| Formula | Symmetry | Method | Remark | Result |
|---|---|---|---|---|
| Al2 Ta3 | P4/mbm, #127 | PET-OMAD-S (machine-learned potential) | - | elastic constant C44 124.5 GPa; Poisson's ratio (Hill average) 0.254; longitudinal speed of sound in a polycrystal 5.031 km/s; transverse speed of sound in a polycrystal 2.890 km/s; elastic Debye temperature 374.9 K |
| Hf2 N4 Zr3 | P-3m1, #164 | SevenNet-l3i5 (machine-learned potential) | doubtful: the cell is unstable against strain in DFT | elastic constant C44 91.97 GPa; Poisson's ratio (Hill average) 0.306; longitudinal speed of sound in a polycrystal 6.059 km/s; transverse speed of sound in a polycrystal 3.201 km/s; elastic Debye temperature 448.8 K |
| Al3 Ni4 Zn1 | P4/mmm, #123 | SevenNet-0 (machine-learned potential) | - | elastic constant C44 62.86 GPa; Poisson's ratio (Hill average) 0.406 |
| Co5Cu2 | R-3m | MEAM (force field) | - | elastic constant C44 61.10 GPa; Poisson's ratio (Hill average) 0.334; longitudinal speed of sound in a polycrystal 5.737 km/s; transverse speed of sound in a polycrystal 2.867 km/s; elastic Debye temperature 426.2 K |